Compound, Case, Functional, Remark, Result
"freestanding HfO2 membrane with (-111) faces and 6 cation layers, derived from the monoclinic P21/c polymorph", "bare, doped with 1 Ti for Hf per 44 Å² cell, dopants in the middle layers", one-shot HSE06 on r²SCAN+rVV10 orbitals and geometries, not checked against measurements; the k-mesh can miss a band edge, ionization energy of the surface with the higher vacuum level 7.60 eV; ionisation energy I measured to the lower of the slab's two vacuum levels 7.50 eV; electron affinity referenced to the higher of the slab's two vacuum levels 2.96 eV; electron affinity relative to the lower of the film's two vacuum levels 2.86 eV; computed energy band gap (counting any surface states) 4.6 eV
AlHCl(a) → AlH(a) + Cl(a) on the Ni(111) facet, -, rev-vdW-DF2, -, "r(Al···Cl) of the scissile bond in the transition structure 2.45 Å; absolute value of the transition-state imaginary frequency, frozen slab 56 cm-1; net QTAIM charge on the adsorbate in the transition state 0.62 e; E_ZPE(TS) − E_ZPE(IS) -0.01 eV"
bcc Mo(110) / C54 TiSi2(001) junction, "lowermost crystal listed first, lattice-matched at 11:4 surface cells with up to 2% strain, close-packed rows rotated in plane by 12° from the preceding crystal's, axes a, b, c in order of increasing length", DFT (r2SCAN), an idealized interface, "interface plane spacing, Mo (lower) / TiSi2 (upper) 2.23 Å; minimum Mo–Si distance across the lower Mo/upper TiSi2 interface 2.44 Å; minimum Mo–Ti distance across the lower Mo/upper TiSi2 interface 2.54 Å"
gaseous CF2Cl, name: chlorodifluoromethyl radical, binary-encounter-Bethe (BEB) theory on Hartree-Fock orbitals with an ωB97M-V threshold, not checked against measurements, Maxwell-averaged electron ionisation rate coefficient ⟨σv⟩ at Te = 2 eV 6.9e-17 m³/s; Maxwell-averaged electron ionisation rate coefficient ⟨σv⟩ at Te = 3 eV 6.4e-16 m³/s; Maxwell-averaged electron ionisation rate coefficient ⟨σv⟩ at Te = 5 eV 4.9e-15 m³/s; Maxwell-averaged electron ionisation rate coefficient ⟨σv⟩ at Te = 10 eV 3.1e-14 m³/s